The (100) surface of Ba2ZnAsSb in P21/m (14.9 Å film) was studied in DFT (LDA), where its ionization energy equals 3.2 eV.

Within DFT-PBEsol, Ni2MoSi3 in No. 26 is found to have a density of states within about 0.4 eV of the Fermi level of 0.255 states/eV per atom.

A neutral Ru monovacancy in Rh7Ru in No. 225 (32-atom host supercell) was studied in DFT-HSE06, where its density of states within about 0.4 eV of the Fermi level equals 0.848 states/eV per atom.

A neutral Se monovacancy (site 1 of 3) in PdPtTeSe3 in No. 7 (24-atom host supercell) was studied in DFT-HSE06, where its density of states within about 0.4 eV of the Fermi level equals 0.177 states/eV per atom.

A neutral Ta monovacancy (site 3 of 3) in Cr3Mo2Ta3N4 in No. 99 (48-atom host supercell) was studied in DFT-r2SCAN (remark: doubtful), where its density of states within about 0.4 eV of the Fermi level equals 0.353 states/eV per atom, its spin polarisation near the Fermi level equals -4.43 %, its net spin moment of the cell equals 7.735 μB and its largest spin moment on one atom equals 2.255 μB.

A neutral Si monovacancy (site 2 of 4) in Si2CGe in No. 26 (32-atom simulation cell, with respect to the elemental phases) was studied in DFT (LDA) (remark: doubtful: it includes the strain energy of another functional's geometry), where its formation energy equals 2.1 eV.

the Ni3Mn(0001) surface in No. 194 (4.0 Å slab) was studied in PBEsol+SOC (remark: doubtful: it includes the strain energy of another functional's geometry), where its surface energy equals 2.2 J/m2.

Sb at the Mn position in MnSe in No. 129 (site fraction 1/16) was studied in PET-OMat-S (machine-learned potential) (remark: doubtful: it includes the strain energy of another functional's geometry), where its substitution energy equals 0.9 eV.

TaTiSi in No. 157 was studied in BEEF-vdW (remark: doubtful: the average over energy may be far from the value at the Fermi level itself, and can even change the other way), where its density of states within about 0.4 eV of the Fermi level equals 0.800 states/eV per atom.

Within optPBE-vdW, the Ga2Pd4ScMg(10-10) surface in No. 166 (3.8 Å slab) is found to have a density of states within about 0.2 eV of the Fermi level of 0.466 states/eV per atom.

The (100) surface of Nb8Ni in I4/mmm (14.3 Å film) was studied in DFT-r2SCAN, where its surface energy equals 2.6 J/m2.

Within DFT-HSE06, the Bi2MgO4(010) surface in No. 12 (8.4 Å slab) is found to have a theoretical band gap of 3.2 eV.